DFT-r2SCAN run on a-InGaZnO4 model prepared by cooling at 3 K/ps, Zn atom (bonded to 4 O; 3.96 Å from the defect) at an O vacancy holding one H (charge -1; as H on metal; the missing O was bonded to 2 In, 1 Ga and 1 Zn; nearest metals Zn at 1.7 Å, Ga at 1.7 Å, In at 2.0 Å, In at 2.3 Å and Zn at 3.2 Å) (remark: not checked against measurements; a learned potential made the glass; it may ionize in a larger cell; metals trap two of the electrons, and in HSE06 such forms are almost never as stable as charge +1; without the cell's charged background, about 0.2 eV higher per unit of positive charge; with the core hole its sign may differ) finished: initial-state zinc 1s core-electron binding energy minus its mean value in the film without defects = 0.40 eV, initial-state chemical shift of the Zn 1s XPS binding energy from the same atom's defect-free value = -0.08 eV